Simulation summary

Task: estimate the r2SCAN result for diffusion of the Co vacancy along the coincidence interface of B20 CoSi(001) with Ti(0001) (matched at 6:15 surface cells, rotated by 0°, Ti strained by 3.4% and -0.5%) (remark: this method missed its lab check; an idealized interface; metastable, as the host can rebuild around the defect; the host has moments that may be an artifact; not relaxed in its magnetic state; r2SCAN probably overstates its magnetism; the interface was relaxed in a higher electronic state).
Answer: segregation energy relative to the same defect in bulk CoSi (negative = favourable) -0.32 eV